- freestanding Hf₀.₅Zr₀.₅O₂ membrane with (101) faces and 8 cation layers, derived from the polar oIII polymorph (Pca2_1), polar c axis, layer-by-layer Hf/Zr ordering, 3 adsorbed NH₃ per face per 37 Å² surface unit cell: r2SCAN+rVV10 (remark: not checked against measurements; it may have no barrier to the lower form; only metastable) d_7,8 (cation layers numbered from the P+ surface) 1.756 Å